Simulation summary

At the HSE12 level, Cd2Si2Sb3As in C2 shows a reciprocal of the direction-averaged inverse hole effective mass of 0.141 m_e. According to HLE16, SrSc2SnO6 in R3, no. 146 has a reciprocal of the direction-averaged inverse hole effective mass of 2.812 m_e. According to LDA+U, Ca2ZnO3 in Immm, no. 71 (remark: doubtful) has a reciprocal of the direction-averaged inverse hole effective mass of 1.032 m_e. According to rVV10, ZnPS3 in P-1, no. 2 has a reciprocal of the direction-averaged inverse hole effective mass of 1.112 m_e. At the r2SCAN+rVV10 level, In5GaAl2As8 in Amm2, no. 38 shows a reciprocal of the direction-averaged inverse hole effective mass of 0.120 m_e and an alloy formation enthalpy from the I-42m parent compounds In3AlAs4 and Ga3AlAs4 of 11.52 meV/atom. At the OFR2 level, SrS6 in C2/c shows a reciprocal of the direction-averaged inverse hole effective mass of 0.793 m_e. According to rSCAN, K2HfH6 in P-62m, no. 189 has a reciprocal of the direction-averaged inverse hole effective mass of 2.465 m_e. According to AK13, Li3Al2GaO6 in C2/m, no. 12 has a reciprocal of the direction-averaged inverse hole effective mass of 1.617 m_e. At the HLE16 level, CrAlF6 in R-3, no. 148 (remark: doubtful) shows a reciprocal of the direction-averaged inverse hole effective mass of 4.923 m_e. According to DFT (PBEsol), Ta2RuNiSn2 in I-42d, no. 122 has a reciprocal of the direction-averaged inverse hole effective mass of 0.548 m_e, an arithmetic mean of the Voigt and Reuss shear moduli of 77.92 GPa, a Young's modulus (Voigt–Reuss–Hill average) of 203.4 GPa, an elastic modulus C11 of 281.0 GPa, an elastic modulus C12 of 122.7 GPa and an elastic modulus C13 of 120.8 GPa. According to r2SCAN+D4, Mg2InPN4 in Pmn2_1, no. 31 (remark: doubtful) has a reciprocal of the direction-averaged inverse hole effective mass of 1.657 m_e. According to mBEEF, CsRbBr2F2 in Cmcm (remark: doubtful) has a reciprocal of the direction-averaged inverse hole effective mass of 3.038 m_e. According to vdW-DF-cx, ScAg3P2O8 in C2/m has a reciprocal of the direction-averaged inverse hole effective mass of 2.507 m_e. According to r2SCAN meta-GGA, Cs4Te5Se in Cm, no. 8 has a reciprocal of the direction-averaged inverse hole effective mass of 2.182 m_e and an alloy formation enthalpy from the Cmc21 parent compounds Cs2Te3 and Cs2Se3 of 23.71 meV/atom. At the PBEsol+D3(BJ) level, Ga2Te5 in C2/m (remark: doubtful) shows a reciprocal of the direction-averaged inverse hole effective mass of 0.491 m_e. At the AM05 level, Rb5CuBiSb in R3m shows a reciprocal of the direction-averaged inverse hole effective mass of 1.094 m_e and an alloy formation enthalpy from the R-3m parent compounds Rb5CuSb2 and Rb5CuBi2 of 0.593 meV/atom. According to BEEF-vdW, Cs3Rb2AuBiSb in R3m, no. 160 (remark: doubtful) has a reciprocal of the direction-averaged inverse hole effective mass of 1.117 m_e. At the r2SCAN meta-GGA level, K2Ag2ZrTe4 in C222, no. 21 shows a reciprocal of the direction-averaged inverse hole effective mass of 0.665 m_e, an arithmetic mean of the Voigt and Reuss shear moduli of 7.52 GPa, a Young's modulus (Voigt–Reuss–Hill average) of 20.12 GPa, a Poisson's ratio (Voigt–Reuss–Hill average) of 0.338, an isotropic aggregate V_P of 2.521 km/s and a transverse elastic wave velocity in the polycrystal of 1.248 km/s. According to r2SCAN meta-GGA, GaAl3As3Sb in P3m1, no. 156 has a reciprocal of the direction-averaged inverse hole effective mass of 0.262 m_e. According to SCAN+rVV10, Zn3As2O8 in P-1 has a reciprocal of the direction-averaged inverse hole effective mass of 1.685 m_e. At the DFT (PBEsol) level, Ba2YInAg2S2Se4 in C2/m, no. 12 shows a reciprocal of the direction-averaged inverse hole effective mass of 0.420 m_e, an arithmetic mean of the Voigt and Reuss shear moduli of 25.33 GPa, a Young's modulus (Voigt–Reuss–Hill average) of 65.32 GPa, a highest phonon frequency at q = 0 for the cell used in the calculation of 256.4 cm⁻¹, a Poisson's ratio (Voigt–Reuss–Hill average) of 0.289 and an isotropic aggregate V_P of 3.759 km/s. At the HSE06 hybrid DFT level, Cs3Ag2I in C2/c, no. 15 (remark: doubtful) shows a reciprocal of the direction-averaged inverse hole effective mass of 0.916 m_e. At the DFT (PBEsol) level, CsVCl6 in F-43m, no. 216 (remark: doubtful) shows a reciprocal of the direction-averaged inverse hole effective mass of 2.136 m_e. According to DFT (PBEsol), MgZnC2N4 in I2_12_12_1, no. 24 (remark: doubtful) has a reciprocal of the direction-averaged inverse hole effective mass of 2.010 m_e. At the SCAN+rVV10 level, Pt2TeSCl4 in P1, no. 1 shows a reciprocal of the direction-averaged inverse hole effective mass of 1.043 m_e. At the TASK level, Hf2ZrS3Se3 in R3, no. 146 shows a reciprocal of the direction-averaged inverse hole effective mass of 0.364 m_e. At the WC level, GaAl4P4As in Cm, no. 8 shows a reciprocal of the direction-averaged inverse hole effective mass of 0.327 m_e. According to DFT (PBEsol), Cd2Zn8Se3S5Te2 in C2, no. 5 has a reciprocal of the direction-averaged inverse hole effective mass of 0.484 m_e and an alloy formation enthalpy from the Imm2 parent compounds CdZn4Se4Te and CdZn4S4Te of 6.547 meV/atom. At the HSE06 hybrid DFT level, FrCrSe2 in R-3m, no. 166 shows a reciprocal of the direction-averaged inverse hole effective mass of 0.492 m_e and a largest atomic spin magnetic moment of 3.258 μB. At the r2SCAN+D4 level, Hg2Zn3S4Se in Cm, no. 8 shows a reciprocal of the direction-averaged inverse hole effective mass of 0.284 m_e. According to GLLB-SC, Ca2C3 in Pnnm has a reciprocal of the direction-averaged inverse hole effective mass of 1.457 m_e. According to DFT-LDA, Ba2AgSbO6 in I4/m, no. 87 (remark: doubtful) has a reciprocal of the direction-averaged inverse hole effective mass of 2.363 m_e.